Simulation summary

HSE06 ΔSCF on r2SCAN+rVV10 geometries predicts that an O atom (in CHO2; bonded to C; accepting 2 H bonds from O) of reacted HCOOH (split into CHO2 (on Hf) and H (on O)) on hydroxylated monoclinic HfO2(001), with 7.6 bridging OH per nm² (coverage 0.95 per nm²) (remark: its lab check passed, but had no case like this; other products may be lower) has a core-level O 1s binding energy (from the vacuum level of the adsorbate-free surface, calibrated to one measured line) of 536.95 eV and a core-level O 1s binding-energy shift (relative to the substrate's own line) of 1.64 eV.